{"compound": "hydroxylated monoclinic HfO2(001), with 7.6 bridging OH per nm²", "system": "N atom (in C11H24HfN3; bonded to 2 C and Hf; accepting an H bond from O) of reacted HfCp(NMe2)3 (turned into C11H24HfN3 (with H from the slab, on Hf and O)), coverage 0.95 per nm²", "method": "r²SCAN+rVV10", "remark": "other products may be lower", "bond length N-C [Å]": 1.46, "bond length N-Hf [Å]": 2.16, "hydrogen-bond length from H to its acceptor (accepted from O) [Å]": 1.56, "height above the adsorbate-free surface's top heavy atom [Å]": 2.2}